r2SCAN meta-GGA run on AsIn (space group F-43m, cubic), fully relaxed (001)[110] shear deformation finished: strain perpendicular to the slip plane at a shear strain of 21% = 3.5 %, strain perpendicular to the slip plane at a shear strain of 24.5% = 4.3 %, strain perpendicular to the slip plane at a shear strain of 28% = 5.3 %, strain perpendicular to the slip plane at a shear strain of 31.5% = 6.4 %, strain perpendicular to the slip plane at a shear strain of 35% = 7.4 %, strain perpendicular to the slip plane at a shear strain of 38.5% = 14.2 %
r2SCAN meta-GGA run on CdTe (space group F-43m), in shear on (110) along [001], other stresses relaxed finished: strain perpendicular to the slip plane at a shear strain of 21% = 1.0 %, strain perpendicular to the slip plane at a shear strain of 24.5% = 3.0 %, strain perpendicular to the slip plane at a shear strain of 25.4% = 4.3 %
r2SCAN meta-GGA run on InSb (space group F-43m, cubic), fully relaxed (111)[11-2] shear deformation finished: strain perpendicular to the slip plane at a shear strain of 1.4% = 0.0 %, strain perpendicular to the slip plane at a shear strain of 3.5% = 0.0 %, strain perpendicular to the slip plane at a shear strain of 7% = 0.0 %, strain perpendicular to the slip plane at a shear strain of 10.5% = 0.0 %, strain perpendicular to the slip plane at a shear strain of 14% = 0.0 %, strain perpendicular to the slip plane at a shear strain of 17.5% = 0.0 %
r2SCAN meta-GGA run on InN (space group P63mc, hexagonal), B4 structure, fully relaxed (pure) shear in the (0001)[2-1-10] system finished: strain perpendicular to the slip plane at a shear strain of 1.4% = 0.0 %, strain perpendicular to the slip plane at a shear strain of 3.5% = 0.1 %, strain perpendicular to the slip plane at a shear strain of 7% = 0.2 %, strain perpendicular to the slip plane at a shear strain of 10.5% = 0.3 %, strain perpendicular to the slip plane at a shear strain of 14% = 0.5 %, strain perpendicular to the slip plane at a shear strain of 17.5% = 0.7 %
r2SCAN meta-GGA run on NTa (space group P-62m, hexagonal), ε structure, shear loading along [0001] on (11-20), remaining stress components relaxed to zero finished: strain perpendicular to the slip plane at a shear strain of 19.2% = 3.0 %, strain perpendicular to the slip plane at a shear strain of 21% = 3.5 %
r2SCAN meta-GGA run on HfN (space group Fm-3m), in shear on (111) along [11-2], other stresses relaxed (remark: past the first instability in r2SCAN) finished: strain perpendicular to the slip plane at a shear strain of 28% = 6.8 %, strain perpendicular to the slip plane at a shear strain of 31.5% = 8.4 %, strain perpendicular to the slip plane at a shear strain of 35% = 10.3 %, strain perpendicular to the slip plane at a shear strain of 38.5% = 12.4 %, strain perpendicular to the slip plane at a shear strain of 42% = 14.6 %, strain perpendicular to the slip plane at a shear strain of 45.5% = 17.0 %
r2SCAN meta-GGA run on CuZn (space group Pm-3m), in shear on (112) along [-1-11], other stresses relaxed finished: strain perpendicular to the slip plane at a shear strain of 6.6% = 2.0 %, strain perpendicular to the slip plane at a shear strain of 7% = 2.2 %, strain perpendicular to the slip plane at a shear strain of 10.5% = 3.3 %
r2SCAN+rVV10 run on BN (space group P63/mmc), layered hexagonal structure, in shear on (0001) along [1-100], other stresses relaxed finished: strain perpendicular to the slip plane at a shear strain of 1.4% = 0.0 %, strain perpendicular to the slip plane at a shear strain of 3.5% = 0.1 %, strain perpendicular to the slip plane at a shear strain of 5.2% = 0.2 %, strain perpendicular to the slip plane at a shear strain of 6.1% = 0.3 %, strain perpendicular to the slip plane at a shear strain of 7% = 0.4 %, strain perpendicular to the slip plane at a shear strain of 8.2% = 0.5 %